First-principles data

| Compound | Space group | Theory | Remark | ΔH_mix relative to Na2PbGeSe4 (Cm) and Na2PbGeTe4 (Cm) [meV/atom] |
|---|---|---|---|---|
| GeNa2PbSe2Te2 | Fmm2, #42 | HSE06 | doubtful: it includes the strain energy of another functional's geometry | -1.928 |